Task: estimate the DFT (PBEsol) result for the (110) surface of TiVSi4 (space group F222) (8.1 Å film).
Answer: density of states within about 0.2 eV of the Fermi level 0.673 states/eV per atom